Compound, Space group, System, Theory, Remark, Result
atomic I adsorbed on Si-terminated PtSi(011) (axes b < a < c) precovered with 3.8 CH2CHCH2 per nm², -, lateral cell area: 1.58 nm², optB88-vdW//rev-vdW-DF2, the same calculation in rev-vdW-DF2 missed its lab check on clean surfaces, "surface binding energy of the adsorbate, Eb (negative if bound) -2.64 eV; ΔE_ads relative to the clean surface (positive = weaker adsorption) 0.08 eV"
CuAu-I ordered In₀.₅Ga₀.₅As, P4̄m2, "interstitial H atom next to a substitutional Si impurity at the Ga site (Hᵢ–Si_Ga), alternating In and Ga (001) planes (real alloy largely random), charge state 0", r²SCAN, "such values missed their lab check, which had only other elements; one k-point can split like atoms by about 0.3 eV", "mean initial-state In 3d binding energy shift of 2 atoms at 3.1 Å from the defect centre, relative to the pristine crystal -0.01 eV; initial-state chemical shift of the gallium 2p binding energy for one atom 3.1 Å from the centre of the defect, referenced to the perfect lattice -0.02 eV; mean initial-state In 3d binding energy shift of 2 atoms at 4.4 Å from the defect centre, relative to the pristine crystal 0.07 eV; mean initial-state Ga 2p binding energy shift of 2 atoms at 4.5 Å from the defect centre, relative to the pristine crystal 0.04 eV; mean initial-state In 3d binding energy shift of 2 atoms at 4.5 Å from the defect centre, relative to the pristine crystal 0.07 eV; initial-state chemical shift of the gallium 2p binding energy for one atom 5.4 Å from the centre of the defect, referenced to the perfect lattice -0.09 eV"
aqueous cleavage of the Si-O bond of Si(OH)2-O in the ring Si(OH)2O(Si(OH)2O)2 (a cluster model of strained SiO2) by OH⁻, -, "3 additional explicit water molecules, 1 M etchant, associative mechanism", ωB97M-V/C-PCM//B3LYP-D4, this method missed its lab check, "G(reactant complex) − G(separated reactants) at 25 °C -42.8 kJ/mol; relative Gibbs free energy of TS1 (Si-O bond forming and 2 H transfers, 25 °C, separated reactants set to zero) 18.4 kJ/mol; Gibbs energy of the addition intermediate at 25 °C measured from the isolated reactants -23.1 kJ/mol; free energy of the second transition state (Si–O bond breaking) relative to the isolated reactants at 25 °C 3.2 kJ/mol; Gibbs free energy of the product complex relative to the separated reactants at 25 °C -33.9 kJ/mol"
"fluorinated m-HfO₂(1̄11), F areal density 18.3 × 10¹⁴ cm⁻²", -, "ligand transfer F* + BBr3 → Br* + BFBr2, which hands Br to a top Hf atom (originally bonded to 5 F and 3 O), A = 1.31 nm² per surface cell", HSE06-D3(BJ)//r2SCAN+rVV10, "r2SCAN+rVV10 missed its lab check on barriers; a lower path may exist; a surface atom is also pulled from its site; the starting site has a lower form; the surface is metastable, as it has a lower form", activation energy from the adsorbed state 0.76 eV; saddle-point energy relative to the separated reactants 0.18 eV; ETS − E_products(ads) 0.67 eV
a-SiO₂ (4.1 OH/nm²), -, "reaction O-H* + benzaldehyde → O-(benzaldehyde·H)*, lateral cell area 1.45 nm², under 10 Pa of gas", transition-state theory on HSE06-D3(BJ)//r2SCAN+rVV10, r2SCAN+rVV10 missed its lab check on sticking probabilities; one patch of a glass that a learned potential made; the slab has a lower form, "Arrhenius activation energy Ea with the adsorbed state as initial state, T = 250 °C 1.56 eV; log10 of the forward rate constant from the adsorbed state (s⁻¹) at 250 °C -2.1; lg(k_rev/s⁻¹), T = 250 °C 2.5; log10 of the forward rate per site in s⁻¹ at 250 °C, ignoring the reverse reaction -3.6"
gaseous SiH2(OiPr), -, name: dihydrido(isopropoxo)silicon, ωB97X-D3(BJ), -, shortest centre–ligand Si–H bond distance 1.490 angstrom; largest Si–H separation between centre and ligand 1.500 angstrom; r(Si-O) 1.646 angstrom; H-Si-H bond angle 111 deg; min ∠H-Si-O 106 deg; ∠(H–Si–O)_max 110 deg
a-InGaZnO₄ model prepared by cooling at 3 K/ps, -, "O atom (bonded to 1 In, 1 Ga and 1 Zn; 2.73 Å from the defect) at an O vacancy (charge 0; the missing O was bonded to 1 In, 1 Ga and 2 Zn; nearest metals Ga at 1.5 Å, Zn at 1.5 Å, In at 2.2 Å, Zn at 2.5 Å and Zn at 3.6 Å)", r²SCAN, such values missed their lab check; a learned potential made the glass, ¹⁷O C_Q 5.87 MHz; EFG tensor asymmetry 0.44
"Si(100)-(2×1) with OH-Si-Si-H dimers, all oriented the same way along the row", -, "reaction O-H* + O-SiH2Cl* → (O)2SiH2* + HCl (later ligand exchange; following O-H* + SiH2Cl2 → O-SiH2Cl* + HCl; the grafted Si is bonded to one O of the surface), lateral cell area of 1.18 nm²", transition-state theory on r2SCAN+rVV10, this method missed its lab check on barriers, log10[k(100 °C)/s⁻¹] -3.0; log10[k(200 °C)/s⁻¹] 0.0; log10[k(300 °C)/s⁻¹] 1.9; log10[k(400 °C)/s⁻¹] 3.3
a-Ta₂O₅ (4.7 OH/nm²), -, "reaction MoCl5 → MoCl4* + Cl* at a full inhibitor layer of acetylacetone (enol) (bound by Hacac + OH* → C5H7O2* + H2O; 3.1 per nm²), slab cell with a surface area of 1.27 nm²", HSE06-D3(BJ)//r2SCAN+rVV10, "not checked against measurements; from a constrained structure, not a true saddle; one patch of a glass that a learned potential made; other bonds change too; the slab has a lower form", ΔE‡ relative to the separated reactants -0.61 eV; activation barrier from the adsorbed state 0.50 eV
"free-standing Hf₀.₅Zr₀.₅O₂ slab (parent phase: polar orthorhombic Pca21, orientation: (001), cation layers: 6)", -, "polar axis c, Hf and Zr in alternate planes, at +3% biaxial strain, bare, faces named by its polarization as cut", one-shot HSE06 on r2SCAN+rVV10 orbitals and geometries, "not checked against measurements; the film left that phase as it relaxed, and what it became depends on the search; the k-mesh can miss a band edge", ionisation potential at the positive polar surface 8.33 eV; IE of the P⁻ face 8.33 eV; electron affinity (EA) on the face with positive polarisation charge 3.20 eV; depth of the conduction band minimum below the vacuum level of the negative polar face 3.20 eV; theoretical band gap (counting any surface states) 5.1 eV
monoclinic ZrO2, P21/c, "Rh on Zr's site, net spin 0 μB at charge -1 and 1 μB at charge -2", r²SCAN, one charge is never the lowest (negative U); this method missed its lab check, charge-state transition level (-1/-2) referenced to the VBM 3.37 eV; charge-state transition level (-1/-2) under the CBM 0.78 eV
gas-phase electron-impact dissociative ionization WO₂I₂ + e⁻ → O⁺ + WOI₂ + 2e⁻, -, -, r2SCAN-D4//ωB97X-D3(BJ), not checked against measurements, thermochemical onset at 0 K 20.93 eV
gaseous Bi(SH)⁺, -, "doublet, cation of: (sulfanyl)bismuth", ωB97X-D3(BJ), -, "harmonic vibrational wavenumber (mode 1 of 3, in increasing order) 415 1/cm; harmonic vibrational wavenumber (mode 2 of 3, in increasing order) 696 1/cm; harmonic vibrational wavenumber (mode 3 of 3, in increasing order) 2704 1/cm"
acetic acid vapor adsorbed on unpassivated Cu(100), -, "undissociated, 0.99 molecules/nm²", rev-vdW-DF2, -, shortest bond from adsorbate O to surface Cu 2.09 angstrom
two-atom system of uncharged Zn and Re in free space, -, lowest-energy electronic state found, scalar-relativistic r2SCAN, -, splitting between the two lowest-energy electron configurations found (R = 1.2 Å) 0.54 eV; splitting between the two lowest-energy electron configurations found (R = 1.3 Å) 0.09 eV; splitting between the two lowest-energy electron configurations found (R = 1.4 Å) 0.56 eV; splitting between the two lowest-energy electron configurations found (R = 1.6 Å) 0.73 eV; splitting between the two lowest-energy electron configurations found (R = 1.8 Å) 0.14 eV; splitting between the two lowest-energy electron configurations found (R = 2 Å) 0.38 eV
α-Al2O3, R-3c, "Br on O's site, charge +1, atom: O with 4 Al at 1.75 to 2.07 Å, 3.9 Å from the defect", HSE06 ΔSCF on r2SCAN geometries, such values missed their lab check, binding-energy shift of the O 1s photoemission peak from its position in the defect-free material 0.78 eV
"O_Co in CoAl(110) (Al/Co-terminated, site depth 2.1 Å)", -, oxygen relaxes away from the ideal site, rev-vdW-DF2, "this method missed its lab check on pure metals; metastable, as the impurity lies over 1 eV lower away from the site", substitution energy E_sub with μ_O = E(H₂O) − E(H₂) in the gas phase and μ_Co from FM bulk Co 1.26 eV; segregation energy E_seg with respect to the same type of site at a depth of 4.1 Å (negative if this site is favoured) -0.34 eV
polar orthorhombic (Pca21) HfO₂ with Sr on 3.12% of the cation sites and compensating vacancies on 1.56% of the O sites, -, "(111) epitaxial film, biaxial strain of +3%, alloy modelled by one Hf₃₁SrO₆₃ SQS, spatially uniform switching where the spacer layers turn polar and the polar layers turn into spacers", r²SCAN, not checked against measurements, "barrier height for polarization switching 28.9 meV per formula unit; total energy change on polarization reversal with the dopant configuration frozen 7.7 meV per formula unit; c-axis spontaneous polarization, half the polarization change on switching 37.6 μC cm⁻²"
"In-Ga-Zn oxide (amorphous, 5:1:6 metal atomic ratio)", -, "In atom (bonded to 6 O; 2.71 Å from the defect) at an O vacancy holding one H (charge +1; as H on metal; the missing O was bonded to 2 In and 2 Zn; nearest metals Zn at 2.2 Å, In at 2.2 Å, Zn at 2.6 Å, Zn at 2.6 Å and In at 2.7 Å)", r²SCAN, "such values missed their lab check, which had only other elements; a learned potential made the glass; the sign means little, as η is near 1", ¹¹⁵In C_Q 278 MHz; EFG tensor asymmetry 0.93
solution-phase equilibrium C₃H₃N₂⁻ + [Fe(H₂O)₆]²⁺ ⇌ [Fe(C₃H₄N₂)(OH)(H₂O)₄]⁺ + H₂O (solvent: water), -, "ligand, in any protonation state: pyrazole", LC-ωPBE-D3(BJ)/SMD//B3LYP-D4 with no outer waters, the same calculation in ωB97M-V/SMD missed its lab check; the method's mean absolute error on like measurements is 8.8 log units, log10 of the complex formation constant at 25 °C 15.5
gaseous WH2Cl3⁻, -, "triplet, anion of: trichlorodihydridotungsten", ωB97X-D3(BJ), -, zero point energy (ZPE) 0.459 eV; lowest harmonic vibrational wavenumber 60 1/cm; highest harmonic frequency ω_max 2031 1/cm
two-atom system of uncharged K and I in free space, -, "head-on approach along the lowest potential curve found, at the stated c.m. energy", scalar-relativistic CCSD(T), not checked against measurements, r_min(E = 1000 eV) 0.606 angstrom; r_min(E = 3000 eV) 0.4114 angstrom
gaseous CuCp(C2H4), -, name: (cyclopentadienyl)(ethylene)copper, ωB97M-V//ωB97X-D3(BJ), the ion is at best metastable, C(2p) character of the attached electron's orbital in the anion's rearranged structure 76 %; Cu(3d) character of the attached electron's orbital in the anion's rearranged structure 9 %; weight of the added electron's orbital outside the occupied free-atom shells after rearrangement of the anion 8 %; ⟨r²⟩^(1/2) of the extra electron's orbital in the rearranged anion 2.0 angstrom
bare Co(0001), -, "reaction Ru(tmm)(CO)3 → C7H5O3Ru* + H* (by C-H scission; Ru(tmm)(CO)3 = tricarbonyl(trimethylenemethane)ruthenium) at a full inhibitor layer of bis(dimethylamino)dimethylsilane (bound by SiMe2(NMe2)2 → SiC6H17N2* + ½ H2; 0.7 per nm²), 1.47 nm² cell", r2SCAN+rVV10, -, r‡(C–H) for the reacting atoms 1.72 angstrom; r‡(H–Co) for the reacting atoms 1.52 angstrom; r‡(C–Co) for the reacting atoms 1.92 angstrom